Calculated properties

amorphous SiO2 with 4.1 OH per nm², reaction [C2H2N3]* + HfCp(NMe2)3 → NMe2* + [C2H2N3]Hf(C5H5)(NMe2)2 (HfCp(NMe2)3 = (cyclopentadienyl)tris(dimethylamido)hafnium) at a full inhibitor layer of 1,2,4-triazole (bound by triazole + OH* → C2H2N3* + H2O; 3.4 per nm²), less one molecule per cell,, 1.45 nm² cell by rev-vdW-DF2//r²SCAN+rVV10 (remark: not checked against measurements; one patch of a glass that a learned potential made; the slab has a lower form) -> energy of the separated products relative to the separated reactants -0.70 eV
clean (110) facet of Mo, reaction [C5H7O2]* + MoCl5 → Cl* + [C5H7O2]MoCl4* at a full inhibitor layer of acetylacetone (enol) (bound by Hacac → C5H7O2* + ½ H2; 3.3 per nm²), surface cell area 1.54 nm², p = 10 Pa by transition-state theory on r²SCAN+rVV10 (remark: not checked against measurements; each molecule is taken to wait as the bound ion; from a constrained structure, not a true saddle; the adsorbed precursor is ionized, so this holds only at about one per cell; the product can fall back, so it assumes a further step that takes 1 s; with estimated vibrations) -> log10 of the net turnover frequency in s⁻¹ at 250 °C, neglecting competing reactions -3.4, log10 of the net turnover frequency in s⁻¹ at 400 °C, neglecting competing reactions -3.1, log10 of the net turnover frequency in s⁻¹ at 550 °C, neglecting competing reactions -4.5
hydroxylated (1̄11) surface of monoclinic ZrO₂, with 4.5 bridging OH groups per nm², reaction O-[C3H9Si]* + Zr(NMe2)4 → O-Zr(NMe2)3* + [C3H9Si]NMe2 (Zr(NMe2)4 = tetrakis(dimethylamido)zirconium) at a full inhibitor layer of (dimethylamino)trimethylsilane (bound by SiMe3(NMe2) + H* → SiC3H9* + C2H7N; 3.0 per nm²), less one molecule per cell,, surface cell area 1.33 nm², p = 10 Pa by transition-state theory on r²SCAN+rVV10 (remark: not checked against measurements; from a constrained structure, not a true saddle; the top may be a constrained point on the way into the layer; with estimated vibrations) -> log10 of the net turnover frequency in s⁻¹ at 150 °C, neglecting competing reactions -10.8, log10 of the net turnover frequency in s⁻¹ at 250 °C, neglecting competing reactions -10.0, log10 of the net turnover frequency in s⁻¹ at 350 °C, neglecting competing reactions -9.3
polar orthorhombic (Pca21) ZrO2 with Y on 6.25% of the cation sites and compensating vacancies on 1.56% of the O sites, stress-free, one quasi-random Zr30Y2O63 cell, uniform polarization reversal with the polar and spacer layers swapping roles by PBEsol (remark: the same calculation in r2SCAN+rVV10 missed its lab check; real films switch at far lower fields) -> theoretical intrinsic coercivity from the steepest slope of the polarization-reversal path, forward 7.3 MV/cm, theoretical intrinsic coercivity from the steepest slope of the polarization-reversal path, backward 5.7 MV/cm